{"compound": "SnPd₂Y", "system": "(110)-cut slab, film thickness ~7 Å", "method": "TASK", "computed energy band gap [eV]": 0.0}
{"compound": "SrBaGe₃", "space_group": "Cmcm", "method": "HISS", "computed energy band gap [eV]": 0.0}
{"compound": "MgCaS₂", "system": "(001)-cut slab, ~8 Å thick, indexed on the ordered crystal's axes, outermost Mg replaced by Mn", "method": "PBEsol+DMFT", "computed energy band gap [eV]": 3.2}
{"compound": "GaIn₂Mg₅", "space_group": "I4/mmm", "system": "(100) slab, film thickness 8.9 Å", "method": "DFT-HSE06", "computed energy band gap [eV]": 0.0}
{"compound": "MnV₂Zr", "space_group": "Immm", "method": "DFT-HSE06", "computed energy band gap [eV]": 0.0}
{"compound": "Al₅Ni₂TaTi₂", "space_group": "P4/mbm", "system": "(100) slab, film thickness 8.6 Å", "method": "DFT-HSE06", "computed energy band gap [eV]": 0.0}
{"compound": "Co₃Ti", "space_group": "I4/mmm", "method": "PBEsol+DMFT", "computed energy band gap [eV]": 0.0}
{"compound": "Zn₃AuCa", "space_group": "I4mm", "system": "(100) slab, film thickness 4.1 Å", "method": "EV93", "computed energy band gap [eV]": 0.0}
{"compound": "Heusler TiPd2Al", "space_group": "Fm-3m", "method": "HISS", "computed energy band gap [eV]": 0.0}
{"compound": "FeCoSi", "space_group": "P-62m", "system": "(10-10) surface, 10.1 Å film", "method": "HISS", "computed energy band gap [eV]": 0.0}
{"compound": "V₄SbSe₈", "space_group": "F-43m", "method": "HISS", "computed energy band gap [eV]": 0.0}
{"compound": "Al₄Cr", "system": "(101)-cut slab, t_film ≈ 12 Å, surface ∥ parent {215}_tet", "method": "DFT-HSE06", "computed energy band gap [eV]": 0.0}